{"compound": "interstitial H near the interface of SiO2 on relaxed Si0.5Ge0.5(001)", "system": "0.3 Å into the Si0.5Ge0.5 from interface 1, 2 Si neighbours at charge +1, 1 Si at charge -1", "method": "TASK", "remark": "one site in one model; shallow levels aren't counted", "stable charge state q at EF = EV (Si0.5Ge0.5) [e]": 1, "equilibrium charge state with EF at the conduction band edge of Si0.5Ge0.5 [e]": -1}